Computed values

Crystal, Space group, Case, Theory, Remark, Result
LiNbO₃, "R3c, No. 161", "cleavage along the (011̄2) plane, LiNbO₃-type, cleaved between atomic layers 0.98 Å apart to give Li- and O-terminated surfaces", r²SCAN+rVV10 on r²SCAN geometries, not checked against measurements, "peak traction (in rigid separation, estimated at r2SCAN's peak opening) 20.5 GPa"
AlN, "P6₃mc, No. 186", "cleavage along the (011̄2) plane, wurtzite structure, a corrugated cut whose sides interlock by 0.61 Å, with N outermost on both sides", r2SCAN meta-GGA, "not checked against measurements; this cut was chosen for its relaxed work, and a flat one may break fewer bonds", peak traction (in rigid separation) 61.3 GPa; opening at the peak traction 0.66 Å